Calculated properties

Calculations on AcCuF6 (R-3m) with GGA-PBEsol yield a total magnetic moment per atom of 0.25 μ_B/atom.
With GAM, we obtain for the (100) facet of BaPtSi3 (I4mm) (4.4-Å-thick slab) an electron work function of 3.31 eV.